Computed values

- PbTa3S6 [P6_3/mcm, no. 193], structure optimized with r2SCAN: r2SCAN + Boltzmann transport with a constant mean free path (remark: this method missed its lab check; so anisotropic that a polycrystal's value can lie far from the mean) ordinary R_H at 295 K (H ∥ a, low-field limit, negative if electron-like) 8.86 ×10⁻¹⁰ m³/C, low-field ordinary R_H (295 K, H ∥ c) 16.0 ×10⁻¹⁰ m³/C, orientationally averaged weak-field ordinary Hall coefficient at 295 K 11.2 ×10⁻¹⁰ m³/C
- gas-phase reaction SiH3(NEtMe) → SiH2(NEtMe) + H: a collision-limit estimate on CCSD(T)//PBE0-D3(BJ) (remark: not checked against measurements) upper-limit estimate of log10(k_∞ / s⁻¹) at T = 200 °C -24.4, upper-limit estimate of log10(k_∞ / s⁻¹) at T = 300 °C -17.2, upper-limit estimate of log10(k_∞ / s⁻¹) at T = 400 °C -12.2
- unsupported 4-cation-layer HfO2 (001) slab cleaved from the monoclinic P21/c phase, lattice relaxed parallel to the surface, original as-cut areas, both faces bare: r2SCAN+rVV10 (remark: not checked against measurements; the film left that phase as it relaxed, and what it became depends on the search) cation layer 1–2 spacing (surface layer = 1, avg. of both sides) 2.409 Å, cation layer 2–3 spacing (surface layer = 1, avg. of both sides) 2.868 Å
- freestanding (001)-oriented ZrO2 thin film 6 cation layers thick, cut from the ferroelectric orthorhombic Pca2_1 phase, unpassivated film, in-plane lattice biaxially strained by +3%, c is the polar axis, surface names follow its pre-relaxation polarization: r2SCAN+rVV10 (remark: this method missed its lab check; the film left that phase as it relaxed, and what it became depends on the search) percent change in the distance between cation planes 1 and 2 with respect to the bulk (counting from the positively polarized surface) -12.0 %, percent change in the distance between cation planes 2 and 3 with respect to the bulk (counting from the positively polarized surface) 11.7 %, percent change in the distance between cation planes 3 and 4 with respect to the bulk (counting from the positively polarized surface) -10.2 %, percent change in the distance between cation planes 4 and 5 with respect to the bulk (counting from the positively polarized surface) 11.7 %, percent change in the distance between cation planes 5 and 6 with respect to the bulk (counting from the positively polarized surface) -11.9 %
- t-phase Hf0.5Zr0.5O2 (P42/nmc) with 6.25% Y (cation-site basis) and 1.56% compensating O vacancies (O-site basis), in-plane cell vectors of the polar phase's (001) plane scaled by -1% biaxial strain, own orientation of lowest energy, one special quasi-random Hf15Zr15Y2O63 cell: r2SCAN (remark: the same calculation in r2SCAN+rVV10 missed its lab check) energy relative to the polar orthorhombic Pca2_1 film 25.7 meV per formula unit
- α-cristobalite SiO2(101) with 4.9 Q³ silanols/nm², O atom (in Cl3H2HfO3Si; bonded to H and Hf; accepting an H bond from O; one of 2 alike) of the adsorbed product of the step Hf-O-H* + SiCl4 → Hf-O-SiCl3* + HCl (earlier: HfCl4 binds at O-H and loses Cl as HCl, then H2O replaces the grafted group's Cl with OH, releasing HCl (three times)), adsorption density 0.61 nm⁻²: PBEsol ΔSCF on r2SCAN+rVV10 geometries (remark: its lab check passed, but had no case like this; the product may have lower forms) binding energy E_b of the oxygen 1s level with respect to the vacuum level of the surface without adsorbates (calibrated to one measured line) 537.91 eV, O 1s CLS relative to the substrate component -0.03 eV
- scission of BN* to B* + N* on MnP-structured RhSi(011) with Si termination (axes b < a < c): harmonic transition-state theory on r2SCAN+rVV10//rev-vdW-DF2 (remark: the same calculation in rev-vdW-DF2 missed its lab check on barriers) log10 k_fwd (s⁻¹) at 200 °C -18.1, log10 k_fwd (s⁻¹) at 300 °C -12.7, log10 k_fwd (s⁻¹) at 400 °C -8.9, log10 of the reverse rate constant in s⁻¹ at 300 °C, per site at unit coverages 5.8
- GeH + Br⁻ channel of DEA to gaseous GeHBr: B2GP-PLYP-D3(BJ)//ωB97X-D3(BJ) (remark: not checked against measurements) thermochemical threshold E_th(0 K) 0.22 eV
- H_i near the pseudomorphic Si0.5Ge0.5/Si(001) interface, distance from interface 1 8.1 Å into Si0.5Ge0.5, charge +1 structure bonded to 1 Ge + 1 Si, charge -1 structure bonded to 1 Si: r2SCAN (remark: one site in one model; a metastable level in HSE06; the same calculation in HSE06 missed its lab check) Fermi level position above the Si0.5Ge0.5 VBM where the stable charge state changes between +1 and 0 0.30 eV
- a-Si3N4 with 4.3 NH2/nm² and 4.3 NH/nm², reaction NH2* + CF3COOH → O2CCF3* + NH3, in-plane cell area 1.16 nm²: optB88-vdW//r2SCAN+rVV10 (remark: r2SCAN+rVV10 missed its lab check on barriers; its edge-sharing tetrahedra may be unusually reactive; one patch of a glass that a learned potential made; the slab has a lower form) activation barrier relative to the adsorbed state 0.54 eV, energy of the transition state with respect to the separated reactants -0.45 eV, largest barrier from a minimum on the path itself 0.81 eV
- Ce-doped polar orthorhombic Hf0.5Zr0.5O2 (Pca2₁) with Ce on 6.25% of cation sites, in-plane cell vectors of the polar phase's (111) plane scaled by -3% biaxial strain, own orientation of lowest energy, one special quasi-random Hf15Zr15Ce2O64 cell: PBEsol (remark: not checked against measurements) energy relative to the polar orthorhombic Pca2_1 film -0.6 meV per formula unit
- corundum (Al2O3), Cr in an interstitial position (Cr(i)): r2SCAN with HSE06 band edges (remark: a lower state may be missing; the guest may have taken a host atom's site; an unsure finite-size correction; such peaks were too low in GaN) vertical emission energy for radiative electron capture by the +3 state 1.75 eV
- a 5-layer stack of WS2 in AbA BaB AcA CaC AcA stacking, sites lettered from the bottom, anions in capitals: r2SCAN+rVV10 lattice constant (fixed at the monolayer value) 3.173 Å
- the gas-phase dissociation FeH(CO)3⁺ → FeH(CO)2⁺ + CO: ωB97M-V//ωB97X-D3(BJ) (remark: not checked against measurements; far from the other functionals; a ground state's spin is unsure; a structure keeps a stray imaginary mode) fragmentation energy at 0 K 1.17 eV
- NO(ads) on clean W(110), undissociated, 0.88 molecules/nm²: r2SCAN+rVV10 (remark: this method missed its lab check; at best metastable, as a reacted form is lower in r2SCAN+rVV10) binding energy to the surface (negative if bound) -3.92 eV
- third transition state in the aqueous cleavage of the Si-O bond of Si(OH)3-OSiH3 (a cluster model of SiO2) by HF2⁻ with NH4⁺, 3 further explicit waters, etchant at 1 mol/L, its parts already together, associative path; at this point: Si-O breaks: B3LYP-D4/C-PCM silicon–oxygen separation along the bond to the leaving group 2.235 Å, imaginary frequency magnitude 138 1/cm
- OsSi [Pm-3m], randomly placed Si vacancies, 6.1 per 100 lattice sites, or 12% of the Si sites: r2SCAN on PBEsol geometries density of states at the Fermi level 0.44 states/(eV atom)
- six-coordinated surface site of ScF3(100), reaction ScCl2* + F* + SiCl4(g) → ScCl3* + SiFCl3(g) at a top Sc atom (originally bonded to 6 F), 1.62 nm² slab cell: RPBE//r2SCAN+rVV10 (remark: not checked against measurements; a state may be metastable) reaction energy of the ligand uptake step 0.40 eV
- bare cubic TaN(100), distorted, reacted H2O (split into OH (on Ta) and H (on N)), coverage 0.65 per nm²: r2SCAN on r2SCAN+rVV10 geometries (remark: the thin slab distorts; the surface is metastable, as it has a lower form; other products may be lower) surface work function in the presence of the adsorbate 3.33 eV
- amorphous phase of In-Ga-Zn-O with 2:1:1 cation stoichiometry, O atom (bonded to 2 In and 1 Zn; 3.07 Å from the defect) at an O vacancy (charge +2; the missing O was bonded to 2 In and 1 Ga; nearest metals In at 2.2 Å, Ga at 2.7 Å, Zn at 2.7 Å, In at 2.7 Å and Zn at 3.0 Å): HSE06 on r2SCAN geometries (remark: such values missed their lab check; a learned potential made the glass; the sign means little, as η is near 1) ¹⁷O quadrupolar coupling constant C_Q -6.18 MHz
- Si substituting for Ni at the (111) twin boundary in MnP-type NiSi, substituting for Ni 1.3 Å from the boundary plane, one antisite atom per 1.14 nm²: r2SCAN (remark: not checked against measurements) segregation energy relative to a substitutional site in bulk NiSi (negative = favorable segregation) -0.88 eV
- the Σ19 (116)[1-10] symmetric tilt grain boundary in CsCl-type RuAl: LDA + Landauer transport (remark: the same calculation in r2SCAN missed its lab check on pure metals' clean boundaries; its magnetic state is unsure) AR_↑ 1.16 fΩ m², spin-down areal resistance 1.16 fΩ m²
- reaction SiF3(NH2)(g) → SiF2(NH2)(g) + F(g): PBE0-D3(BJ)//ωB97X-D3(BJ) (remark: not checked against measurements) bond dissociation energy (BDE) at 0 K 6.75 eV
- the reaction CH3C(CH)O* → CH3CCH* + O* on N/Ti-terminated TiN(100): harmonic transition-state theory on optB88-vdW//rev-vdW-DF2 (remark: the same calculation in rev-vdW-DF2 missed its lab check on barriers) log10 k_fwd (s⁻¹) at 200 °C -1.2, log10 k_fwd (s⁻¹) at 300 °C 1.5, log10 k_fwd (s⁻¹) at 400 °C 3.5, log10 of the reverse rate constant in s⁻¹ at 300 °C, per site at unit coverages 10.0